Simulation summary

| Formula | Symmetry | Method | Energy separation ΔE to the next valence band [eV] |
|---|---|---|---|
| Cs2NaTbCl6 | Fm-3m | r2SCAN+rVV10 | 0.00 |
| C44H26 | P-1 | r2SCAN+rVV10 | 0.34 |
| Ba(SeH)I | C2/m | r2SCAN+rVV10 | 0.15 |
| FrV2SbO8 | P-3 | DFT-r2SCAN | 0.00 |
| C8H6N2O | P2_1/c | r2SCAN+rVV10 | 0.00 |
| YAgTeS | R-3m | r2SCAN+rVV10 | 0.00 |
| Mg3Ta6O11 | P-3m1 | DFT-r2SCAN | 0.00 |
| TmAlCO | P6_3mc | DFT-r2SCAN | 0.00 |
| K2Al2O(OH)6 | Aea2 | DFT-r2SCAN | 0.00 |
| AgBiF4 | I4_1md | DFT-r2SCAN | 0.00 |
| KPrS2 | R-3m | r2SCAN+rVV10 | 0.00 |
| K4BeP2 | R-3m | r2SCAN+rVV10 | 0.00 |
| KIn3Cr2O8(OH)6 | R-3m | DFT-r2SCAN | 0.13 |
| SrBiF7 | P2_1/m | DFT-r2SCAN | 0.02 |
| K2PdAt4 | P4/mmm | r2SCAN+rVV10 | 0.50 |
| RbAg2SbS4 | P3_221 | r2SCAN+rVV10 | 0.10 |
| C6H12O4·H2O | C2 | r2SCAN+rVV10 | 0.18 |
| BaSi(BO3)2 | R-3 | DFT-r2SCAN | 0.34 |
| Fr5Br4Cl | Immm | r2SCAN+rVV10 | 0.00 |
| tetragonal CsN3 | I4/mcm | DFT-r2SCAN | 0.00 |
| CsRbC2 | Pnma | DFT-r2SCAN | 0.00 |
| CuInHfS3 | P2_1/m | DFT-r2SCAN | 0.03 |
| Y3Ag4InS8 | R-3m | r2SCAN+rVV10 | 0.00 |
| Rb3GaO3 | C2/m | DFT-r2SCAN | 0.04 |